Computed values

Calculations on substitutional barium on the bismuth site in rhombohedral Bi₂Te₃ (R-3m) (growth conditions chosen to minimise the dopant's formation energy, chemical potentials of -3.95 eV (Ba) and -0.28 eV (Bi) referenced to the elements) with r2SCAN+rVV10 with HSE06 band edges (remark: not checked against measurements) yield an E_form at the VBM (q = -1) of 1.34 eV and a defect formation energy with E_F halfway between the VBM and CBM of 0.92 eV. With r2SCAN with HSE06 band edges, we obtain for substitutional niobium on the zinc site in MgZn₇Se₈ (F-43m) (ordered alloy, 4b site with 4 Se nearest neighbors at an average distance of 2.47 Å, under the growth conditions most favorable for the defect, Δμ_Nb = -0.35 eV and Δμ_Zn = -0.17 eV relative to the elemental phases) (remark: not checked against measurements) an E_form at the VBM (q = +2) of -0.21 eV, an E_form at the VBM (q = +1) of 0.34 eV and a defect formation energy with E_F halfway between the VBM and CBM of 1.59 eV. With HSE06 hybrid DFT, we obtain for substitutional bromine on the oxygen site in YAG (Y₃Al₅O₁₂) (Ia-3d) (Δμ_i = 0 for all elements, relative to the elemental phases) (remark: a lower state may be missing; not checked against measurements) an E_form at the VBM (q = -1) of 14.36 eV. With r2SCAN with HSE06 band edges, we obtain for substitutional cerium on the indium site in InAl₃P₄ (P-43m) (ordered alloy, at the chemical-potential limit that minimizes the defect formation energy, μ_Ce = -2.81 eV and μ_In = 0 eV referenced to the elements) (remark: not checked against measurements) an E_form at the VBM (q = +1) of 2.04 eV, an E_form at the VBM (q = 0) of 2.64 eV and a defect formation energy with E_F halfway between the VBM and CBM of 2.64 eV. With r2SCAN with HSE06 band edges, we obtain for substitutional aluminum on the titanium site in rutile TiO₂ (growth conditions chosen to minimise the dopant's formation energy, chemical potentials of -6.62 eV (Al) and -7.76 eV (Ti) referenced to the elements) (remark: not checked against measurements) an E_form at the VBM (q = +1) of 1.64 eV. Calculations on Pd on Ta's site in ferroelectric LiTaO3 (R3c) (in the growth that favours it most, with chemical potentials relative to the elements of -0.08 eV for Pd and -8.51 eV for Ta) with r2SCAN with HSE06 band edges (remark: not checked against measurements) yield an E_form at the VBM (q = +2) of 0.74 eV, an E_form at the VBM (q = +1) of 1.81 eV, an E_form at the VBM (q = -1) of 4.42 eV, an E_form at the VBM (q = -2) of 7.68 eV, an E_form at the VBM (q = -3) of 11.12 eV and an E_form at the VBM (q = -4) of 15.94 eV. Calculations on substitutional lead on the bismuth site in BiSbTe₃ (P2/m) (ordered alloy, at the chemical-potential limit that minimizes the defect formation energy, μ_Pb = -0.97 eV and μ_Bi = -0.67 eV referenced to the elements) with r2SCAN+rVV10 with HSE06 band edges + a hydrogenic model with r2SCAN's band mass (remark: an unsure finite-size correction; not checked against measurements) yield an E_form at the VBM (q = 0) of 0.28 eV. Calculations on substitutional cadmium on the gallium site in GaAl₃P₄ (P-43m) (ordered alloy, at the chemical-potential limit that minimizes the defect formation energy, μ_Cd = -0.07 eV and μ_Ga = -0.78 eV referenced to the elements) with r2SCAN with HSE06 band edges (remark: not checked against measurements) yield an E_form at the VBM (q = +1) of 1.27 eV, an E_form at the VBM (q = 0) of 1.42 eV, an E_form at the VBM (q = -1) of 1.66 eV and a defect formation energy with E_F halfway between the VBM and CBM of 0.51 eV. With HSE06 hybrid DFT, we obtain for substitutional barium on the aluminum site in B3 AlP (Δμ_i = 0 for all elements, relative to the elemental phases) (remark: not converged with the cell's size; not checked against measurements) an E_form at the VBM (q = +1) of 1.93 eV. Calculations on Rh on Al's site in Ga7AlAs8 (F-43m) (an ordered alloy, in the growth that favours it most, with chemical potentials relative to the elements of -1.3 eV for Rh and -1.03 eV for Al) with r2SCAN with HSE06 band edges (remark: not checked against measurements) yield an E_form at the VBM (q = +2) of 1.99 eV, an E_form at the VBM (q = -1) of 3.50 eV and an E_form at the VBM (q = -2) of 4.89 eV. Calculations on substitutional iron on the silicon site in HfSiO₄ (I4₁/amd) (growth conditions chosen to minimise the dopant's formation energy, chemical potentials of -2.59 eV (Fe) and -7.1 eV (Si) referenced to the elements) with r2SCAN with HSE06 band edges (remark: not checked against measurements) yield an E_form at the VBM (q = +2) of -0.41 eV, an E_form at the VBM (q = +1) of 0.21 eV, an E_form at the VBM (q = 0) of 1.83 eV, an E_form at the VBM (q = -1) of 4.24 eV, an E_form at the VBM (q = -2) of 9.58 eV and a defect formation energy with E_F halfway between the VBM and CBM of 0.62 eV. With r2SCAN with HSE06 band edges, we obtain for the chromium interstitial in HfZrO₄ (P-1) (ordered alloy, under the most favorable growth conditions for the defect, Δμ_Cr = 0 eV relative to the elemental phase) (remark: a lower state may be missing; the defect may not keep this charge in a larger cell; an unsure finite-size correction; not checked against measurements) an E_form at the VBM (q = +6) of -7.81 eV. With r2SCAN+rVV10 with HSE06 band edges, we obtain for interstitial Ag in 1T-HfS2 (P-3m1) (in the growth that favours it most, with chemical potentials relative to the elements of 0 eV for Ag) (remark: a lower state may be missing; not checked against measurements) an E_form at the VBM (q = +1) of -0.87 eV and a defect formation energy with E_F halfway between the VBM and CBM of 0.05 eV. With HSE06 hybrid DFT, we obtain for Li on Y's site in YAl3N4 (Cm) (an ordered alloy, with the pure elements as reservoirs) (remark: a hybrid suits this metal reservoir poorly; not checked against measurements) an E_form at the VBM (q = +2) of 1.58 eV, an E_form at the VBM (q = +1) of 2.04 eV and an E_form at the VBM (q = -2) of 7.14 eV. With HSE06 hybrid DFT, we obtain for substitutional boron on the tellurium site in Mg₃CdTe₄ (P-43m) (chemically ordered alloy, elemental reservoirs (Δμ_i = 0 for all species)) (remark: not checked against measurements) an E_form at the VBM (q = -1) of 7.49 eV and an E_form at the VBM (q = -2) of 9.77 eV. Calculations on interstitial Ta in ZrSiO4 (I41/amd) (in the growth that favours it most, with chemical potentials relative to the elements of -0.46 eV for Ta) with r2SCAN with HSE06 band edges (remark: a lower state may be missing; not checked against measurements) yield an E_form at the VBM (q = +2) of -1.35 eV, an E_form at the VBM (q = +1) of 3.07 eV, an E_form at the VBM (q = 0) of 8.07 eV, an E_form at the VBM (q = -2) of 19.42 eV, an E_form at the VBM (q = -3) of 25.39 eV and an E_form at the VBM (q = -4) of 32.26 eV. Calculations on substitutional bismuth on the gallium site in cubic GaP (growth conditions chosen to minimise the dopant's formation energy, chemical potentials of 0 eV (Bi) and -1.05 eV (Ga) referenced to the elements) with r2SCAN with HSE06 band edges (remark: not checked against measurements) yield an E_form at the VBM (q = +2) of 0.76 eV, an E_form at the VBM (q = +1) of 1.13 eV, an E_form at the VBM (q = 0) of 2.15 eV, an E_form at the VBM (q = -1) of 4.51 eV, an E_form at the VBM (q = -2) of 6.98 eV and an E_form at the VBM (q = -3) of 9.77 eV. Calculations on substitutional sodium on the aluminum site in normal spinel MgAl₂O₄ (Δμ_i = 0 for all elements, relative to the elemental phases) with HSE06 hybrid DFT (remark: not checked against measurements) yield an E_form at the VBM (q = +1) of 9.50 eV and an E_form at the VBM (q = 0) of 9.95 eV. With r2SCAN+rVV10 with HSE06 band edges, we obtain for vanadium (V, which isn't a vacancy) on Cd's site in wurtzite CdS (P63mc) (in the growth that favours it most, with chemical potentials relative to the elements of -1.59 eV for V and -0.47 eV for Cd) (remark: the defect may not keep this charge in a larger cell; an unsure finite-size correction; not checked against measurements) an E_form at the VBM (q = +3) of -0.54 eV. With r2SCAN with HSE06 band edges, we obtain for the palladium interstitial in corundum-type Ga₂O₃ (at the chemical-potential limit giving the lowest formation energy, Δμ(Pd) = 0 eV (elemental reference)) (remark: a lower state may be missing; an unsure finite-size correction; not checked against measurements) an E_form at the VBM (q = +4) of -4.07 eV and an E_form at the VBM (q = +3) of -2.26 eV. With r2SCAN+rVV10 with HSE06 band edges, we obtain for Se on Te's site in zinc-blende CdTe (F-43m) (in the growth that favours it most, with chemical potentials relative to the elements of -0.42 eV for Se and 0 eV for Te) (remark: not checked against measurements) an E_form at the VBM (q = 0) of 0.09 eV and a defect formation energy with E_F halfway between the VBM and CBM of 0.09 eV. Calculations on substitutional sodium on the aluminum site in InAl₃As₄ (P-43m) (ordered alloy, at the chemical-potential limit that minimizes the defect formation energy, μ_Na = -0.92 eV and μ_Al = -1.14 eV referenced to the elements) with r2SCAN with HSE06 band edges (remark: the defect may not keep this charge in a larger cell; not checked against measurements) yield an E_form at the VBM (q = +2) of 3.20 eV. With r2SCAN with HSE06 band edges + a polaron self-interaction correction, we obtain for substitutional potassium on the boron site in c-BN (growth conditions chosen to minimise the dopant's formation energy, chemical potentials of 0 eV (K) and -1.6 eV (B) referenced to the elements) (remark: not converged with the cell's size; not checked against measurements) an E_form at the VBM (q = -1) of 17.71 eV and a defect formation energy with E_F halfway between the VBM and CBM of 14.82 eV. Calculations on substitutional platinum on the antimony site in rhombohedral Sb₂Te₃ (R-3m) (Δμ_i = 0 for all elements, relative to the elemental phases) with HSE06 hybrid DFT (remark: an unsure finite-size correction; a hybrid suits this metal reservoir poorly; not checked against measurements) yield an E_form at the VBM (q = +1) of -0.20 eV. Calculations on substitutional erbium on the germanium site in orthorhombic GeSe (Δμ_Er = 0 eV, Δμ_Ge = 0 eV, relative to the elemental phases) with r2SCAN+rVV10 with HSE06 band edges + a hydrogenic model with r2SCAN's band mass (remark: the guest's 4f shell is frozen; not checked against measurements) yield an E_form at the VBM (q = 0) of -2.86 eV. With r2SCAN with HSE06 band edges, we obtain for substitutional lanthanum on the silicon site in Si₂CN₄ (Aea2) (Δμ_La = -5.03 eV, Δμ_Si = -2.98 eV, relative to the elemental phases) (remark: the host itself is unstable; the chemical potentials are unsure; not converged with the cell's size; not checked against measurements) an E_form at the VBM (q = +2) of 3.60 eV, an E_form at the VBM (q = -1) of 5.16 eV, an E_form at the VBM (q = -2) of 10.54 eV and a defect formation energy with E_F halfway between the VBM and CBM of 2.27 eV. Calculations on Co on Ga's site in Ga3AlP4 (P-43m) (an ordered alloy, in the growth that favours it most, with chemical potentials relative to the elements of -0.53 eV for Co and -0.54 eV for Ga) with r2SCAN with HSE06 band edges (remark: the defect may not keep this charge in a larger cell; not checked against measurements) yield an E_form at the VBM (q = +2) of 1.88 eV. Calculations on substitutional gold on the titanium site in cubic SrTiO₃ (growth conditions chosen to minimise the dopant's formation energy, chemical potentials of 0 eV (Au) and -8.87 eV (Ti) referenced to the elements) with r2SCAN with HSE06 band edges (remark: not checked against measurements) yield an E_form at the VBM (q = +1) of 0.67 eV, an E_form at the VBM (q = 0) of 2.66 eV, an E_form at the VBM (q = -1) of 4.71 eV, an E_form at the VBM (q = -2) of 7.28 eV, an E_form at the VBM (q = -3) of 9.76 eV and a defect formation energy with E_F halfway between the VBM and CBM of 2.34 eV. With r2SCAN+rVV10 with HSE06 band edges, we obtain for substitutional niobium on the zinc site in cubic ZnTe (growth conditions chosen to minimise the dopant's formation energy, chemical potentials of -0.22 eV (Nb) and -0.25 eV (Zn) referenced to the elements) (remark: an unsure finite-size correction; not checked against measurements) an E_form at the VBM (q = +3) of 1.38 eV. Calculations on Ag on B's site in Al7BN8 (Cm) (an ordered alloy, in the growth that favours it most, with chemical potentials relative to the elements of 0 eV for Ag and -1.72 eV for B) with r2SCAN with HSE06 band edges (remark: the host itself is unstable; the chemical potentials are unsure; not converged with the cell's size; not checked against measurements) yield an E_form at the VBM (q = +1) of 2.29 eV, an E_form at the VBM (q = 0) of 3.12 eV, an E_form at the VBM (q = -1) of 4.56 eV, an E_form at the VBM (q = -2) of 6.83 eV, an E_form at the VBM (q = -3) of 12.38 eV and a defect formation energy with E_F halfway between the VBM and CBM of 1.74 eV. With r2SCAN+rVV10 with HSE06 band edges, we obtain for substitutional rhenium on the magnesium site in MgZnSe₂ (P-4m2) (ordered alloy, Δμ_Re = 0 eV and Δμ_Mg = 0 eV relative to the elemental phases) (remark: not checked against measurements) an E_form at the VBM (q = +2) of 3.26 eV, an E_form at the VBM (q = +1) of 4.23 eV, an E_form at the VBM (q = -1) of 9.49 eV, an E_form at the VBM (q = -2) of 12.94 eV and a defect formation energy with E_F halfway between the VBM and CBM of 5.70 eV. With r2SCAN with HSE06 band edges, we obtain for substitutional cadmium on the calcium site in CaF₂ (Fm-3m) (growth conditions chosen to minimise the dopant's formation energy, chemical potentials of -5.32 eV (Cd) and -10.54 eV (Ca) referenced to the elements) (remark: a lower state may be missing; an unsure finite-size correction; not checked against measurements) an E_form at the VBM (q = -4) of 34.76 eV.